Computed values

| crystal | space group | system | theory | remark | result |
|---|---|---|---|---|---|
| columbite-type zinc metavanadate | - | - | py-sc-fermi, on r²SCAN's energies with HSE06's band edges | or more | log₁₀ N$_{D}$ (dissolved donors, cm⁻³) 21.5 |
| SrCa2O3 | P-3m1 | - | an optimally tuned hybrid (PBE-based, with a spin-orbit correction) | - | calculated E$_{g}$^dir − E$_{g}$ (optimally tuned hybrid) 0.31 eV |
| Ru$_{16}$AuSi$_{15}$ | Fm$\bar{3}$m | - | r2SCAN | - | total magnetic moment per atom 0.0 μ_B/atom |
| Mg$_{2}$CdSeS$_{2}$ | Cmc2$_{1}$ | lithium atom occupying a magnesium lattice site ($\mathrm{Li_{Mg}}$) | the study of a defect (r²SCAN+rVV10, against HSE06's band edges, with one trapped carrier's self-interaction removed) | - | E$_{form}$ (mid-gap Fermi level, growth conditions favoring the defect) 0.22 eV |
| V2Ru3Si | P-3m1 | neutral V vacancy, V-rich | r2SCAN | - | E$_{f}$ 0.5 eV |
| CsPt$_{2}$Te$_{3}$ | R$\bar{3}$m | - | r²SCAN+rVV10 | - | heat of formation -0.7 eV atom⁻¹ |
| Co$_{2}$PdNb$_{4}$S$_{12}$ | C2/m | (40$\bar{3}$)-oriented surface, no spin | r2SCAN | - | surface energy per unit area 0.1 J/m2 |
| ordered Ba$_{0.5}$Ca$_{0.5}$Nb$_{2}$N$_{4}$ | P$\bar{3}$1m | - | r2SCAN | - | heat of formation -1.2 eV atom⁻¹ |